{"formula": "Sc2TeO6", "sg": "P212121", "xc": "a fit to the RPA's screening (on r2SCAN's bands)", "inverse range of the screening [Å⁻¹]": 1.43}
{"formula": "orthorhombic Sr3As4", "sg": "No. 43", "xc": "a fit to the RPA's screening (on r2SCAN's bands)", "inverse range of the screening [Å⁻¹]": 1.17}
{"formula": "tetragonal AgZn2AlSe4", "sg": "No. 121", "xc": "a fit to the RPA's screening (on r2SCAN's bands)", "inverse range of the screening [Å⁻¹]": 1.21}
{"formula": "rhombohedral Rb2LiGaF6", "sg": "No. 166", "xc": "a fit to the RPA's screening (on r2SCAN's bands)", "inverse range of the screening [Å⁻¹]": 1.45}
{"formula": "orthorhombic MgHg2Te3", "sg": "No. 44", "xc": "a fit to the RPA's screening (on r2SCAN's bands)", "inverse range of the screening [Å⁻¹]": 1.10}
{"formula": "monoclinic MgZn2Se3", "sg": "No. 9", "xc": "a fit to the RPA's screening (on r2SCAN's bands)", "inverse range of the screening [Å⁻¹]": 1.18}
{"formula": "Cu2MgGeSe4", "sg": "I-42m", "xc": "a fit to the RPA's screening (on r2SCAN's bands)", "inverse range of the screening [Å⁻¹]": 1.19}
{"formula": "BiGaO3", "sg": "Pcca", "xc": "a fit to the RPA's screening (on r2SCAN's bands)", "inverse range of the screening [Å⁻¹]": 1.34}
{"formula": "Cu2GaBS4", "sg": "I-4", "xc": "a fit to the RPA's screening (on r2SCAN's bands)", "inverse range of the screening [Å⁻¹]": 1.34}
{"formula": "orthorhombic Cs2Mg3Te4", "sg": "No. 72", "xc": "a fit to the RPA's screening (on r2SCAN's bands)", "inverse range of the screening [Å⁻¹]": 1.11}
{"formula": "orthorhombic Ca3AlSb3", "sg": "No. 62", "xc": "a fit to the RPA's screening (on r2SCAN's bands)", "inverse range of the screening [Å⁻¹]": 1.16}
{"formula": "AgIn2AsTe2", "sg": "I-4m2", "xc": "a fit to the RPA's screening (on r2SCAN's bands)", "inverse range of the screening [Å⁻¹]": 1.13}